Task: estimate the r2SCAN+rVV10 result for P63/mmc Zr(10-11) on Fm-3m SnF3(100) (remark: this method failed a lab check: work of separation).
Answer: work of separation 3.42 J/m2

Task: estimate the r2SCAN+rVV10 result for R-3m Ti5Al2C3(0001) on Fm-3m Au(111).
Answer: work of separation 4.26 J/m2, shortest nearest-neighbour distance across the interface 2.63 Å and contact potential difference V_CPD -0.388 eV

Task: estimate the r2SCAN+rVV10 result for cubic Xe (110) on top of tetragonal CuGaS2 (110).
Answer: work of separation 0.115 J/m2, shortest nearest-neighbour distance across the interface 3.77 Å and interface dipole -0.0871 eV

Q: What does r2SCAN+rVV10 give for cubic Na (110) on top of cubic CdSe (110) (remark: this method failed a lab check: work of separation)?
A: The work of separation is 0.914 J/m2.

Q: What does r2SCAN+rVV10 give for tetragonal NbIr (101) on top of orthorhombic RuB2 (001)?
A: The work of separation is 5.23 J/m2, the shortest nearest-neighbour distance across the interface is 2.66 Å and the contact potential difference V_CPD is 0.725 eV.

Q: What does r2SCAN+rVV10 give for hexagonal Ti2AlC (0001) on top of cubic NbIr3 (111)?
A: The work of separation is 5.46 J/m2, the shortest nearest-neighbour distance across the interface is 2.49 Å and the contact potential difference V_CPD is -0.762 eV.

Task: estimate the r2SCAN+rVV10 result for Cd(0001) on W2C(101) (ζ-Fe2N structure).
Answer: work of separation 2.19 J/m2, work of adhesion (limited to the metal's work of cohesion) 0.919 J/m2, equilibrium contact angle 0 degrees and interlayer distance at the interface 2.02 Å

Task: estimate the r2SCAN+rVV10 result for I4/mmm In(001) on R-3 Mo3Te4(10-11), fit 2.
Answer: work of separation 0.885 J/m2, shortest nearest-neighbour distance across the interface 2.94 Å and contact potential difference V_CPD -0.971 eV

Q: What does r2SCAN+rVV10 give for Im-3m Ta(110) on Pnma La2TiO5(100) (remark: this method failed a lab check: work of separation)?
A: The work of separation is 2.22 J/m2.

Task: estimate the r2SCAN+rVV10 result for P63/mmc AuSn(10-10) on R-3m LaCuO2(11-20) (remark: this method failed a lab check: work of separation).
Answer: work of separation 0.824 J/m2

Q: What does r2SCAN+rVV10 give for cubic Pt (111) on top of tetragonal Sn (110)?
A: The work of separation is 3.12 J/m2, the shortest nearest-neighbour distance across the interface is 2.57 Å and the contact potential difference V_CPD is 1.32 eV.

Q: What does r2SCAN+rVV10 give for tetragonal BaSe3 (100) on top of cubic ZnTe (110), fit 3?
A: The work of separation is 0.295 J/m2, the shortest nearest-neighbour distance across the interface is 2.46 Å and the interface dipole is -0.152 eV.

Task: estimate the r2SCAN+rVV10 result for tetragonal CuAl2 (110) on top of tetragonal AgInS2 (110), fit 2 (remark: this method failed a lab check: work of separation).
Answer: work of separation 1.23 J/m2

Q: What does r2SCAN+rVV10 give for rhombohedral LaCuO2 (01-12) on top of cubic CaSe (100)?
A: The work of separation is 0.728 J/m2, the shortest nearest-neighbour distance across the interface is 2.30 Å and the interface dipole is -0.453 eV.

Task: estimate the r2SCAN+rVV10 result for cubic MgO (100) on top of cubic CsPbCl3 (100).
Answer: work of separation 0.418 J/m2, shortest nearest-neighbour distance across the interface 2.95 Å and interface dipole 0.0487 eV

Task: estimate the r2SCAN+rVV10 result for cubic CdS (110) on top of trigonal Mg3Sb2 (10-11).
Answer: work of separation 0.618 J/m2, shortest nearest-neighbour distance across the interface 2.41 Å and interface dipole 1.20 eV

Q: What does r2SCAN+rVV10 give for orthorhombic CaZrO3 (010) on top of tetragonal ZrO2 (001)?
A: The work of separation is 1.79 J/m2, the shortest nearest-neighbour distance across the interface is 2.05 Å and the interface dipole is -1.73 eV.

Q: What does r2SCAN+rVV10 give for cubic BeTe (110) on top of orthorhombic RuAs2 (010)?
A: The work of separation is 1.33 J/m2, the shortest nearest-neighbour distance across the interface is 2.24 Å and the interface dipole is -0.00336 eV.

Q: What does r2SCAN+rVV10 give for rhombohedral RbTbSe2 (11-20) on top of cubic BaSnO3 (100)?
A: The work of separation is 1.16 J/m2, the shortest nearest-neighbour distance across the interface is 2.24 Å and the interface dipole is 0.00412 eV.

Task: estimate the r2SCAN+rVV10 result for Fm-3m Au(111) on P63/mmc Nb2GaC(0001).
Answer: work of separation 4.17 J/m2, shortest nearest-neighbour distance across the interface 2.68 Å and contact potential difference V_CPD 0.382 eV

Q: What does r2SCAN+rVV10 give for hexagonal MoC (10-11) on top of cubic Cu (111), fit 2?
A: The work of separation is 3.17 J/m2, the shortest nearest-neighbour distance across the interface is 2.12 Å and the contact potential difference V_CPD is -0.964 eV.

Task: estimate the r2SCAN+rVV10 result for hexagonal Hf (0001) on top of rhombohedral MoS2 (0001) (remark: this method failed a lab check: work of separation).
Answer: work of separation 2.83 J/m2

Task: estimate the r2SCAN+rVV10 result for orthorhombic ZrO2 (110) on top of cubic Cs2SnCl6 (110).
Answer: work of separation 0.379 J/m2, shortest nearest-neighbour distance across the interface 2.65 Å and interface dipole -0.310 eV

Task: estimate the r2SCAN+rVV10 result for P4mm BaTiO3(110) on Pnma GdScO3(001).
Answer: work of separation 2.78 J/m2 and shortest nearest-neighbour distance across the interface 2.05 Å